First-principles data

[rev-vdW-DF2] C2H5 adlayer on Al-terminated Ni2Al3(10-11), A = 1.21 nm²: WF at 6.6 per nm² = 4.16 eV, average net Bader charge on each adsorbate at 6.6 nm^-2 = -0.71 e, WF at 8.3 per nm² = 4.25 eV, average net Bader charge on each adsorbate at 8.3 nm^-2 = -0.69 e
[rev-vdW-DF2//r2SCAN+rVV10] InMe3 adsorbed on AlN(0001), with three F for every four top Al atoms, molecular adsorption, coverage 1.00 nm⁻² (remark: not checked against measurements; partly dissociated, with a bond stretched by over 18%; the slab has an unscreened polarization field; at best metastable, as a reacted form is lower in r2SCAN+rVV10; a bond of the surface opens): adsorbate binding energy Eb (more negative = stronger binding) = -2.10 eV